Task: estimate the r2SCAN result for interstitial cobalt atom at the Frank partial dislocation bounding an extrinsic stacking fault in Si (Fd-3m) (Burgers vector 1/3⟨111⟩, line along ⟨110⟩, fault plane (111), core structure: 5/7 ring, with every atom fourfold, one defect per 15.4 Å of line) (remark: this method missed its lab check).
Answer: E_b to the dislocation (E_b > 0 attractive), E_F at midgap, q_core = 0, q_bulk = +1 0.84 eV and dislocation binding energy of the defect with charge 0, positive if attractive 1.00 eV